DFT results

the reaction CH2CHCCH2* → CH2CCHCH* + H* on Ru(10-15) by optB88-vdW//rev-vdW-DF2 (remark: not checked against measurements) => ΔE of reaction with adsorbates at infinite separation -0.35 eV
the reaction IrCl(CO)* → Ir(CO)* + Cl* on Si-terminated IrSi(011) (axes b < a < c) by RPBE//rev-vdW-DF2 (remark: this method puts whole depositions too far uphill) => ΔE of reaction with adsorbates at infinite separation -0.49 eV